DFT results

| compound | symmetry | case | method | remark | result |
|---|---|---|---|---|---|
| Pb4CdS5 | I4 | (110) surface, 6.5 Å film | TM | doubtful: it includes the strain energy of another functional's geometry | surface energy per unit area 0.32 J m-2 |
| trigonal CdZn3Se2Te2 | P3m1 | - | r2SCANh | - | calculated largest energy gap near the Fermi level 0.947 eV; calculated electronic gap between occupied and empty levels 0.947 eV |